GFN1-xTB (tight binding) run on WNbS4 [P2/m, No. 10] (remark: doubtful: the cell and its end members may not have kept one structure) finished: energy of mixing from NbS2 and WS2 in the R-3m structure = -35.53 meV/atom